Computed values

formula  symmetry  method  result
Mg2AlCr3S8  R-3m  r²SCAN+DMFT at 600 K, paramagnetic  largest long-time local moment (z component, paramagnetic DMFT) 3.10 μB
Sr2ScRuO6  P-1  r2SCAN  computed bandgap energy 0.78 eV